K2Zn(NH2)4 (P-1) was studied in HSE06 hybrid DFT, where its calculated bandgap energy equals 3.53 eV.

La2Ni2GeP (P-6m2) was studied in r2SCAN meta-GGA, where its formation energy from the elements equals -1.00 eV/atom.

the Ti-V-Ga compound Ti3VGa2 (Cmmm) was studied in r2SCAN meta-GGA, where its interband part of Im ε(ω) at a photon energy of 3 eV equals 19 and its interband part of Im ε(ω) at a photon energy of 5 eV equals 8.9.

Na2TeO4 (Pbcn) was studied in r2SCAN meta-GGA, where its electron density-of-states effective mass equals 0.53 m_0, its N_c at room temperature equals 9.8e+18 cm⁻³, its ΔE to next CB equals 0.67 eV, its effective mass of a hole (m*_h) equals 6.3 m_0, its density of states effective mass of holes equals 5.8 m_0 and its effective density of states at the valence band edge at room temperature equals 3.5e+20 cm⁻³.

Within r2SCAN meta-GGA, the barium copper fluoride BaCuF5 (C2/m) is found to have an elastic constant C11 of 79.9 GPa, an elastic constant C12 of 17.5 GPa, an elastic constant C13 of 31.4 GPa, an elastic constant C22 of 157 GPa, an elastic constant C23 of 54.7 GPa and an elastic constant C33 of 112 GPa.

GaAl3 (Pmmm) was studied in r2SCAN meta-GGA, where its bulk modulus K equals 83 GPa.

the Mo-Mn-Co compound Mo2Mn3Co (R-3m) was studied in r2SCAN meta-GGA, where its elastic shear modulus equals 120 GPa, its modulus of elasticity equals 292 GPa, its lateral contraction ratio ν equals 0.21, its crystallographic density D_x equals 8.92 g/cm3, its B equals 165 GPa and its universal anisotropy index A^U equals 0.10.

C6H8IN3O2 (P-1) was studied in r²SCAN+rVV10, where its calculated direct band gap equals 2.52 eV and its calculated E_gap with SO coupling equals 2.41 eV.

the Cr-Ga-Al compound CrGa2Al8 (C2/m) was studied in r2SCAN meta-GGA, where its highest spin moment in any atom-centred sphere equals 2.78 μ_B.

Within HSE06 hybrid DFT, CaCoO3 (P21/m) is found to have a calculated bandgap energy of 2.13 eV.

Within r2SCAN meta-GGA, the Y-Ag-Zn compound Y2Ag2Zn15 (R-3m) is found to have a mean atomic volume of 15.8 Å3/atom.

Within r2SCAN meta-GGA, NiPt3Cu4 (Immm) is found to have a 3d-projected local density of states at the Fermi level per eV per nickel atom of 1.12, a 5d-projected local density of states at the Fermi level per eV per platinum atom of 0.67 and a 3d-projected local density of states at the Fermi level per eV per copper atom of 0.16.

the lithium copper hafnium selenide Li3CuHf2Se6 (C2/m) was studied in r2SCAN meta-GGA, where its formation energy from the elements equals -1.30 eV/atom.

Within r²SCAN+rVV10, Cs2RbBAs2 (C2/c) is found to have an elastic constant C11 of 25.7 GPa, an elastic constant C12 of 12.2 GPa, an elastic constant C13 of 11.9 GPa, an elastic constant C22 of 25.6 GPa, an elastic constant C23 of 12.3 GPa and an elastic constant C33 of 25.7 GPa.

the Sr-Mg-Au-Ga compound Sr3Mg2Au4Ga2 (P-3m1) was studied in r2SCAN meta-GGA, where its V_zz at the Mg nucleus equals -0.12 ×10²¹ V/m², its η_Q(Mg) equals 0.00, its absolute value of the nuclear quadrupole coupling constant of magnesium equals 0.597 MHz, its highest-frequency Mg NQR line equals 0.179 MHz, its V_zz at the Ga nucleus equals 11.5 ×10²¹ V/m² and its η_Q(Ga) equals 0.00.

the La-Y-Au compound LaYAu4 (P4/mmm) was studied in r2SCAN meta-GGA, where its unscreened Drude plasma energy equals 4.74 eV, its lowest bare plasma energy over all polarisations equals 4.54 eV, its first (lowest) plasmon energy equals 11.50 eV, its −ε_1/ε_2 at 633 nm equals 0.14, its fraction of incident sunlight absorbed by an opaque specimen equals 45 % and its visible transmittance T_vis at a film thickness of 10 nm equals 35 %.